Simulation summary

We ran transition-state theory on r2SCAN+rVV10 on the reaction [C6H4N3]* + Hf(NMe2)4 → NMe2* + [C6H4N3]Hf(NMe2)3 (Hf(NMe2)4 = tetrakis(dimethylamido)hafnium) at a full inhibitor layer of benzotriazole (bound by benzotriazole + NH2* → C6H4N3* + NH3; 3.4 per nm²), less one molecule per cell, on a-Si3N4 slab terminated by NH2 (4.3 nm⁻²) and NH (4.3 nm⁻²) (10 Pa gas pressure, 1.16 nm² cell) (remark: not checked against measurements; from a constrained structure, not a true saddle; its edge-sharing tetrahedra may be unusually reactive; one patch of a glass that a learned potential made; the slab has a lower form; the top may be a constrained point on the way into the layer; with estimated vibrations) and found that its log10 of the net rate per site in s⁻¹ at 150 °C, for this reaction in the absence of competing ones is -16.4, its log10 of the net rate per site in s⁻¹ at 250 °C, for this reaction in the absence of competing ones is -14.6 and its log10 of the net rate per site in s⁻¹ at 350 °C, for this reaction in the absence of competing ones is -13.3. We ran r2SCAN+rVV10//rev-vdW-DF2 on the reaction TiCl2* + H* → TiCl* + HCl* on Si-terminated C54-TiSi2(111) (remark: the same calculation in rev-vdW-DF2 missed its lab check) and found that its reaction barrier referenced to the separately adsorbed reactants is 1.54 eV. We ran DFT-r2SCAN on an O atom (bonded to 1 In, 1 Ga and 1 Zn at 1.89 to 2.05 Å) in amorphous InGaZnO_x (In/Ga/Zn molar ratio 2/2/1) (sample 8, generated by quenching, no defect introduced) (remark: such values missed their lab check; a learned potential made the glass) and found that its nuclear quadrupole coupling constant C_Q of ¹⁷O is 4.23 MHz and its quadrupolar asymmetry is 0.44. We ran r2SCAN+rVV10//rev-vdW-DF2 on the reaction Ru(cymene)* + O* → Ru* + cyclo[C(CH(CH3)2)CHCHC(CH3)(O)CHCH]* on Ru(10-15) (cymene: p-cymene) (remark: this method puts whole depositions too far uphill) and found that its ΔEr (each adsorbed species calculated separately) is 1.70 eV. We ran rev-vdW-DF2 on the Fe2(CO)6(S2) crystal (molecular solid, P-1, 2 f.u. per primitive cell) (remark: this method missed its lab check on differences between like compounds; this functional's sublimation energies depend on the pseudopotentials) and found that its sublimation energy excluding zero-point and thermal contributions is 86.9 kJ/mol, its latent heat of sublimation at 298 K is 82.1 kJ/mol, its cohesive energy of the crystal relative to unrelaxed molecules is 87.9 kJ/mol and its energy change on relaxing an isolated molecule from its crystal geometry is -1.0 kJ/mol. We ran rev-vdW-DF2 on the CCHCHCCHC* fragmentation step giving CCHCHC* + CHC* on an Rh(111) slab and found that its d(C–C) at the saddle point for the bond being cleaved is 1.95 Å, its imaginary frequency of the transition state (magnitude, rigid slab) is 369 cm-1, its net atomic Bader charges summed over the adsorbate in the transition state is -0.94 e and its change in forward activation energy on including zero-point energy is -0.10 eV. When the reaction MoO(OH)* → MoO* + OH* on Si-terminated Mo5Si3(110) is calculated with harmonic transition-state theory on rev-vdW-DF2 (remark: this method missed its lab check on barriers; only an estimate, as no saddle converged), the lg(k_fwd/s⁻¹) at 200 °C is 7.8, the lg(k_fwd/s⁻¹) at 300 °C is 8.6, the lg(k_fwd/s⁻¹) at 400 °C is 9.2 and the log₁₀(k_−1/s⁻¹), reverse step, per site with θ = 1 for each reacting adsorbate, T = 300 °C is 11.0. When the gas-phase dissociative electron attachment e⁻ + AuMe(CO) → AuMe⁻ + CO is calculated with B2GP-PLYP-D3(BJ)//ωB97X-D3(BJ) (remark: not checked against measurements), the thermochemical threshold Eth(0 K) is 0.94 eV.